DFT results

Calculations on ordered MgTe$_{0.5}$Se$_{0.5}$ in P$\bar{4}$m2, No. 115 with r²SCAN+rVV10 yield a heat of formation of -1.2 eV atom⁻¹. Calculations on K$_{2}$Zn$_{13}$Se$_{14}$ in P$\bar{4}$m2, No. 115 with r²SCAN+rVV10 yield an area-weighted mean surface energy from the Wulff construction of 0.37 J/m2, a Wulff area fraction of the main facet family of 53 %, a flatness of the minimum-surface-energy crystal shape of 2.4, an elongation of the crystal's equilibrium form of 1, a sphericity of the Wulff shape of 0.75 and a ΔE$_{f}$ (5 nm particle) of -0.778 eV atom⁻¹.